According to r²SCAN on a learned potential's paths, Zr diffusion via vacancies in Os$_{4}$Zr$_{11}$ in Fm-3m (path: the easiest) has a migration energy ΔE$_{m}$ of 1.09 eV.
At the r²SCAN with HSE06 band edges level, Cl incorporated on the O sublattice in W$_{2}$La$_{2}$O$_{9}$ in P-1 (site 2i at 0.23 0.82 0.09) (remark: further charges may be stable) shows a ZPL (h⁺ capture at q = 0) of 3.57 eV, an E$_{rel}$ (h⁺ capture at q = 0) of 0.83 eV, an avg. phonon energy (h⁺ capture at q = 0) of 75 meV, a S (Huang–Rhys, lower bound) for h⁺ capture at q = 0 of 11.1, a classical activation barrier to radiationless hole capture at a centre of charge 0 of 2.27 eV and a luminescence band maximum for radiative capture of a hole by the defect with charge 0 of 2.74 eV.
According to hybrid DFT (HSE06), the vacancy-Ti pair (v$_{Hf}$–Ti$_{Hf}$) in monoclinic HfO$_{2}$ in P2$_{1}$/c (remark: Ti_Hf–v_Hf(-4) may not be converged; Ti_Hf–v_Hf can rearrange into a lower defect; v_Hf(-4) may not be converged) has a complex binding energy (energy cost of separating the pair) for Fermi energy at mid-gap of 0.66 eV.
At the DFT (r2SCAN) level, Cl on C's site next to P on C's site in 4H-SiC in P63mc shows an ε(+3/+2) − E$_{v}$ of 1.29 eV, an ε(+2/+1) − E$_{v}$ of 1.88 eV, an ε(+1/0) − E$_{v}$ of 2.09 eV and an ε(0/-1) − E$_{v}$ of 2.61 eV.
According to DFT (r2SCAN), a (101)-oriented RhPtCa$_{2}$O$_{6}$ surface in C2/m (2 O termination above O) has an E$_{surf}$ of 1.4 J m⁻².
According to DFT (r2SCAN), a (101)-oriented BeMgS$_{2}$ surface in I-42d (half a plane of S termination above Mg) has an E$_{surf}$ of 0.8 J m⁻².
At the hybrid DFT (HSE06) level, the O self-interstitial in RhYLa$_{2}$O$_{6}$ in P2$_{1}$/c (remark: further charges may be stable) shows an ε(0/-2) − E$_{v}$ of 1.56 eV and an E$_{c}$ − ε(0/-2) of 2.07 eV.
At the DFT (r2SCAN) level, a (001)-oriented Pt$_{2}$Sr$_{3}$O$_{6}$ surface in C2/c (Sr termination above O, from the bulk band edges) shows a valence band maximum below the vacuum level of 3.8 eV.